a-InGaZnO₄ at a low density of 4.75 g/cm³, O atom (bonded to 1 In and 2 Ga; 3.19 Å from the defect) at interstitial H (charge -1; as a hydroxyl; nearest metals Zn at 2.5 Å, In at 2.7 Å, In at 2.7 Å, Ga at 2.9 Å and Ga at 3.6 Å) by r2SCAN (remark: such values missed their lab check; a learned potential made the glass; it may ionize in a larger cell; metals trap two of the electrons, and in HSE06 such forms are almost never as stable as charge +1) → C_Q (e²qQ/h) of ¹⁷O 4.20 MHz, EFG tensor asymmetry 0.67
diffusion of subsurface N toward the Ru(0001) surface, subsurface (up to 2.15 Å deep) → surface, most stable site of each, for the weakest-bound N at 5.2 atoms/nm² (3/cell), others still adsorbed by RPBE on rescaled rev-vdW-DF2 geometries (remark: not checked against measurements) → effective barrier for the overall process, ZPE not included 0.91 eV
cubic CoSi₂ (Fm3̄m, #225), (221) slab, outer planes as cut: Si2/Co/Si2/Co at depths of 0.0/0.4/0.9/1.3 Å by optB88-vdW//rev-vdW-DF2 (remark: not checked against measurements) → γ_surf (at mid-range chemical potentials) 1.79 J/m^2
α-cristobalite SiO₂ (101) with silanol number αOH = 4.9 nm⁻² (single silanols), C atom (in C2H6NSi; bonded to 3 H and N) of the adsorbed product of the step O-SiH(NMe2)2* → O-SiH(NMeCH2)* + HNMe2 (earlier: SiH(NMe2)3 binds at O-H and loses NMe2 as HNMe2), coverage = 0.61/nm2 by HSE06 ΔSCF on r²SCAN+rVV10 geometries (remark: not checked against measurements; the product may have lower forms) → EB(C 1s) − EB(C 1s, C bonded to 3 H and N in gas-phase SiH(NMe2)3) 0.30 eV
HCHO* → CH₂* + O* on Mo(111) by optB88-vdW//rev-vdW-DF2 (remark: the same calculation in rev-vdW-DF2 missed its lab check) → forward activation barrier from the adsorbed reactant 0.55 eV, apparent activation energy relative to the gas-phase reactant -1.64 eV
Cu(111) (clean surface), reaction Hf(NEtMe)4 → Hf(NEtMe)3* + NEtMe* (Hf(NEtMe)4 = tetrakis(ethylmethylamido)hafnium) at a full inhibitor layer of pyridine (bound by pyridine → C5H4N* + ½ H2; 4.7 per nm²), 1.48 nm² surface unit cell, gas-phase pressure of 10 Pa by transition-state theory on r²SCAN+rVV10 (remark: not checked against measurements; a surface atom is drawn up, over an unknown barrier; from a constrained structure, not a true saddle; the final products' energy is unknown; with estimated vibrations) → log10 of the net rate per site in s⁻¹ at 150 °C, ignoring competing reactions -42.4, log10 of the net rate per site in s⁻¹ at 250 °C, ignoring competing reactions -35.4, log10 of the net rate per site in s⁻¹ at 350 °C, ignoring competing reactions -30.6
amorphous In-Ga-Zn-O (In:Ga:Zn = 2:1:2), O atom (bonded to 2 In and 2 Zn; 3.54 Å from the defect) at an O vacancy (charge 0; the missing O was bonded to 2 In and 2 Zn; nearest metals Zn at 1.6 Å, Zn at 1.7 Å, In at 1.9 Å, In at 2.6 Å and Ga at 3.4 Å) by r2SCAN (remark: not checked against measurements; a learned potential made the glass; with the core hole its sign may differ) → initial-state oxygen 1s core-electron binding energy minus its mean value in the film without defects 0.01 eV, initial-state O 1s core-level binding energy shift relative to the same atom in the defect-free structure -0.14 eV
bare beta-Ga₂O₃(010), reaction GaCl3* + CO(g) → GaCl3(CO)* at a top Ga atom (originally bonded to 3 O), surface area of 1.37 nm² per cell by r²SCAN+rVV10 (remark: not checked against measurements; a state may be metastable; the surface is metastable, as it has a lower form) → ΔE of ligand uptake 0.80 eV